Simulation summary

Task: estimate the PBE0-D3(BJ)//ωB97X-D3(BJ) result for gaseous AsClBr2 (name: dibromochloroarsine).
Answer: ionisation energy (vertical) 10.10 eV

Task: estimate the HSE06 on r²SCAN geometries result for an O atom (bonded to 3 In and 1 Ga; 2.78 Å from the defect) at an O vacancy holding two H (charge 0; as two H on metals; the missing O was bonded to 2 In and 1 Ga; nearest metals Ga at 1.8 Å, In at 2.3 Å, Zn at 2.8 Å, In at 2.9 Å and Zn at 3.5 Å) in amorphous InGaZnO4 cooled from the melt at 270 K/ps (remark: such values missed their lab check; a learned potential made the glass; includes a lasting rearrangement of the glass).
Answer: NQCC C_Q for ¹⁷O 2.91 MHz

Q: What does rev-vdW-DF2 give for In in place of one Rh atom 4.3 Å below the Rh(111) surface (remark: this method missed its lab check on pure metals)?
A: The ΔE for host + InH3(g) → host with In in place of one Rh + 3/2 H2(g) + Rh(s) is -2.14 eV.

Q: What does BEEF-vdW on rescaled rev-vdW-DF2 geometries give for I in place of one Ru atom 2.3 Å below the stepped Ru(10-15) surface (remark: the same calculation in rev-vdW-DF2 missed its lab check on pure metals; metastable, as a structure with a displaced host atom lies over 1 eV lower)?
A: The energy to replace one ruthenium atom with iodine, referred to gaseous HI less half a molecule of H2 and to solid ruthenium is 3.36 eV and the energy change on moving the impurity to this site from an equivalent site 3.9 Å below the surface is -0.24 eV.